DFT results

When KLaTi2O6 (C2/m, No. 12) (uniaxial [010] strain of +1%) is calculated with PBEsol (remark: without LO-TO splitting), the top optical phonon is 827 cm⁻¹.
When Ga3BP3Sb (Amm2, No. 38) is calculated with PET-OMat-S (machine-learned potential) (remark: without LO-TO splitting), the top optical phonon is 597 cm⁻¹.
When Sr2CdBi2 (Cmc21, No. 36) is calculated with PET-OMat-S (machine-learned potential) (remark: without LO-TO splitting), the top optical phonon is 135 cm⁻¹.
When Ga2TeSe (R3m, No. 160) is calculated with optB88-vdW (remark: without LO-TO splitting), the top optical phonon is 287 cm⁻¹.
We ran MACE-MPA-0 (machine-learned potential) on BaNbP2O8 (C2/m, No. 12) (uniaxial [100] strain of +1.5%) (remark: without LO-TO splitting) and found that its top optical phonon is 1106 cm⁻¹.
When VIr (Pm-3m, No. 221) is calculated with WC (remark: without LO-TO splitting), the top optical phonon is 171 cm⁻¹.
We ran HSE06+D3 on InSiTe3 (P-31m, No. 162) (uniaxial [1-100] strain of -2.4%, laterally clamped) (remark: without LO-TO splitting) and found that its top optical phonon is 502 cm⁻¹.
When Cu3PSe4 (P-43m, No. 215) (+1% (001) biaxial strain, out-of-plane dimension fixed) is calculated with SevenNet-l3i5 (machine-learned potential) (remark: without LO-TO splitting), the top optical phonon is 265 cm⁻¹.